DFT results

Q: What does r2SCAN+SOC give for a Nb-for-Cu substitution in orthorhombic SrCuO2 (1/8 substitution)?
A: The electronic density of states near the Fermi level (within about 0.4 eV) is 0.253 states/eV per atom.

Task: estimate the r2SCAN+SOC result for a Nb-for-Ta substitution in Ti3Ta2C4 in C2/m (1/6 substitution).
Answer: electronic density of states near the Fermi level (within about 0.4 eV) 0.314 states/eV per atom

Task: estimate the r2SCAN result for a neutral H interstitial in HfTi2C2N in I4mm (30-atom host supercell).
Answer: electronic density of states near the Fermi level (within about 0.4 eV) 0.257 states/eV per atom

Task: estimate the mBEEF result for NiPdPt2Sn2 in Pm.
Answer: electronic density of states near the Fermi level (within about 0.4 eV) 0.370 states/eV per atom

Task: estimate the PBEsol result for a Sn-for-Si substitution in SrRhCoSi2 in I-4m2 (1/10 substitution).
Answer: electronic density of states near the Fermi level (within about 0.4 eV) 0.465 states/eV per atom

Q: What does HSE06 give for Cr15Sb in I4_1/amd (well-separated dopants)?
A: The electronic density of states near the Fermi level (within about 0.4 eV) is 0.539 states/eV per atom.

Q: What does PBEsol give for Hg substituting for Au (next to 2 Au and 4 Pt) in Ba2Pt5Au5 in Pmmm (20% Hg)?
A: The electronic density of states near the Fermi level (within about 0.4 eV) is 0.440 states/eV per atom.

Q: What does HSE06 give for ZrNbCN in Pmm2?
A: The electronic density of states near the Fermi level (within about 0.4 eV) is 0.258 states/eV per atom.